{"formula": "C8H12S4", "sg": "P-1", "case": "at 1.5 GPa", "xc": "r2SCAN+D3(BJ)", "remark": "doubtful", "m_e* [m_0]": 1.87}